Simulation summary

| Formula | Symmetry | Theory | Result |
|---|---|---|---|
| Pa2Ru3Si | #166 | HSE | calculated E_gap 0.00 eV |
| iridium(III) iodide | #12 | r2SCAN+rVV10 | Ir 5d electron count per atom (filled states) 7.8; centroid of the occupied Ir 5d PDOS (E_VBM = 0) -2.54 eV; I 5p electron count per atom (filled states) 5.1; centroid of the occupied I 5p PDOS (E_VBM = 0) -2.94 eV |